{"formula": "β-Si3N4", "sg": "P63/m", "case": "P on N's site, on the N site with 3 Si neighbours at a mean 1.73 Å, net spin 0 μB at charge +2 and 1 μB at charge +1", "xc": "DD-r2SCAN", "remark": "one charge is never the lowest (negative U); such barriers missed their lab check, and real ones can be far lower", "Marcus capture barrier (electron capture at charge +2) [eV]": 1.09, "classical capture barrier from the configuration-coordinate curves (hole capture at charge +1) [eV]": 0.08, "Marcus capture barrier (hole capture at charge +1) [eV]": 0.00}